Simulation summary

Ti2PdSb3 (space group P-4m2) by r2SCAN+SOC -> DOS within ~0.2 eV of E_F 0.629 states/eV per atom
NbV2Zn3 (space group C2/m), at the lattice parameters of NbV2Al3 by r²SCAN -> frequency of the lowest Γ-point optical mode (negative values denote imaginary frequencies) 131.2 1/cm